Ta3TiP4 [C2, #5] / r2SCAN / enthalpy of formation -1.03 eV/atom
Mn4PSbAs2 [Cm, #8] / r2SCAN (remark: doubtful: this method may have relaxed the cell to another structure than the given one) / enthalpy of formation -0.38 eV/atom
Ag2AuVS4 [I-42m, #121] / PBEsol / enthalpy of formation -0.32 eV/atom
Tl2ReBr6 [C2/m, #12], 2D sheet, thickness 1 layer / HSE06 (remark: not the ground state; doubtful: it includes the strain energy of another functional's geometry) / enthalpy of formation -0.75 eV/atom
HfPdSi2 [Pmc2_1, #26] / PBEsol / enthalpy of formation -0.54 eV/atom
Sr6Te5Se [C2/m, #12] / BLYP (remark: doubtful: it includes the strain energy of another functional's geometry) / enthalpy of formation -1.89 eV/atom
BiNbO4 [P-1] / MACE-MPA-0+D3(BJ) (machine-learned potential) / enthalpy of formation -2.28 eV/atom
CuAgIn2Sb2S8 [Imm2, #44] / r2SCAN / enthalpy of formation -0.44 eV/atom
K4Pt2TeSe3 [Cm, #8] / PET-OMAD-S (machine-learned potential) / enthalpy of formation -0.85 eV/atom
In2MnHf2S6 [C2/m, #12] / PBEsol / enthalpy of formation -1.03 eV/atom
Ta3Nb4N7 [I4/mmm, #139] / optB88-vdW (remark: doubtful: it includes the strain energy of another functional's geometry) / enthalpy of formation -1.25 eV/atom
PbZnTe2 [R3m, #160], 2D sheet, thickness 1 layer / MACE-MPA-0+D3(BJ) (machine-learned potential) / enthalpy of formation -0.07 eV/atom